With r2SCAN+rVV10, we obtain for a sheet of BiSF [P3m1, #156] (2 layers) a calculated electronic band gap of 1.28 eV.